Formula  Space group  System  Theory  Remark  Result  measured
Li4HF3  Pm-3m  +1.5% uniaxial strain along [111]  r2SCAN  -  calculated band gap 8.0 eV  -
BaNiPdP4  I-4m2  -0.5% uniaxial strain along [100]  r2SCAN  -  lattice constant c 5.878 Å; density 5.405 g/cm³; mean distance to the nearest neighbour 2.392 Å; shortest distance from Ba to its first shell of neighbours 3.262 Å; longest distance from Ba to its first shell of neighbours 3.785 Å; mean transverse strain 0.274 %  -
CdHgGe2P3As  P1  -  PET-OMat-S (machine-learned potential)  -  formation energy 0.0 eV/atom  -
CrAu5  C2/m  -  r2SCAN  -  volume 17 Å³/atom  -
RbCuSe  P6_3/mmc  -  PBEsol  -  shear modulus (Hill average) 23.71 GPa; Young's modulus (Hill average) 59.34 GPa; elastic constant C11 97.19 GPa; elastic constant C12 37.96 GPa; elastic constant C13 14.72 GPa  -
Cd2HgSe3  P3m1  -  PBEsol  -  bulk modulus 52 GPa  -
La2Al3LuO9  P3m1  -  HSE06  -  calculated band gap 3.9 eV  -
Ti2Fe2RhPdAl2  P-4m2  -  AM05  doubtful  net magnetic moment 0.0 μB/atom  -
VOCl2  C2/m  -  r²SCAN+rVV10  -  volume 18 Å³/atom  -
Pt7Ge  Fm-3m  +1% uniaxial strain along [110]  r2SCAN  -  calculated band gap 0.0 eV  -
ZrGe  P6_3/mmc  -  PBEsol  -  calculated band gap 0.0 eV  ZrGe (Pnma): band gap = 0 eV (metallic, no gap)
Ta7Cr6  R-3m  -  vdW-DF2  -  density of states within about 0.4 eV of the Fermi level 0.921 states/eV per atom  -
InSeBr  P63mc  -  rev-vdW-DF2  -  formation energy -0.8 eV/atom  -
1T-NbSe2  -  +1.2% uniaxial strain along [11-20]  GFN1-xTB (tight binding)  -  density of states within about 0.2 eV of the Fermi level 1.220 states/eV per atom; mean Fermi velocity 2.015 10⁵ m/s; energy relative to the unstrained cell 0.542 meV/atom; uniaxial stress, positive in tension 0.688 GPa  -
BeHg3SeTe3  Amm2  at 3 GPa  TASK  -  onset of strong absorption (10 per μm) 2.113 eV; reflectance at 589 nm 30.69 %; refractive index at 589 nm 3.416; extinction coefficient at 589 nm 0.459; refractive index at 193 nm 2.229; extinction coefficient at 193 nm 1.634  -
HfGeO4  Cmmm  -1.2% biaxial strain in the (100) plane  r2SCAN  -  median energy of the optical transitions 10.38 eV; energy relative to the unstrained cell 5.849 meV/atom; mean in-plane stress, positive in tension -6.975 GPa  -